DFT results

Formula	System	Theory	Remark	Result
C-doped Σ7 (321)[-111] symmetric tilt grain boundary of bcc Mo	1.08 solute atoms per nm²	PBEsol	the same calculation in r2SCAN missed its lab check	ΔE_seg of the lowest-energy segregation site vs. the most stable bulk Mo site (negative = favourable) -1.84 eV
a-InGaZnO4 (cooling rate 3 K/ps)	O atom (bonded to 3 In and 1 Ga; 3.81 Å from the defect) at an O vacancy holding one H (charge -1; as H on metal; the missing O was bonded to 2 In and 1 Ga; nearest metals Ga at 1.5 Å, In at 1.8 Å, In at 2.3 Å, Zn at 3.1 Å and Zn at 3.2 Å)	r2SCAN	such values missed their lab check; a learned potential made the glass; it may ionize in a larger cell; metals trap two of the electrons, and in HSE06 such forms are almost never as stable as charge +1	¹⁷O quadrupolar coupling constant C_Q -2.55 MHz; η_Q 0.35